DFT results

When the V(O)–Nb(Zr) pair in m-zirconia (charge -2, spin 1/2, on the O site with 4 Zr at a mean 2.21 Å, about C1 symmetry, nucleus: Zr with 6 O at 2.02 to 2.35 Å, 3.13 Å from the atom with the most spin) is calculated with PBEsol on HSE06 geometries (remark: hardly checked against measurements for such a metal; the isotropic part lacks core polarization), the axial hyperfine parameter b of ⁹¹Zr (defined by A∥ = a + 2b) is -0.90 MHz.